Computed values

We ran PET-MAD-S 1.6 (machine-learned potential) on ScGaZnO4 (space group R3m) and found that its atomic volume is 11.3 Å3/atom. When RhPt2Pd2Au3 (space group P2/m) (-3% biaxial strain parallel to (001), zero out-of-plane strain) is calculated with DFT (LDA) (remark: doubtful), the magnetic moment is 0.00 μB/atom.